Calculated properties

Within r²SCAN, the (111) surface of Li2MgZnAs2 in I-42d is found to have a surface energy γ of 0.64 J/m^2.

Within r²SCAN+rVV10, Sr3O2(OH)2 in R-3m, No. 166 is found to have a ΔEf of -2.45 eV/atom.

Within r²SCAN+rVV10, BaRhPdBi2 in P21/m is found to have an atomic volume of 25.3 Å³ per atom.

Within r²SCAN+rVV10, RhTeBr in Pmmn, No. 59 is found to have a bulk modulus B0 of 39 GPa.

Within r²SCAN+rVV10, BiIrS3 in Pnma, No. 62 is found to have a shear modulus of elasticity of 42 GPa and a Young's modulus E of 104 GPa.

LiCdAl3As4 in P-43m was studied in r²SCAN+rVV10, where its atomic volume equals 22.0 Å³ per atom.

Within r²SCAN+rVV10, an Y2Sc2O(100) slab in P4/mmm, No. 123 is found to have a surface energy γ of 1.23 J/m^2.

GaMoTe3 in P3 was studied in the study of doping limits (r²SCAN+rVV10, against HSE06's band edges), where its p-type doping limit relative to the valence band maximum equals -0.70 eV.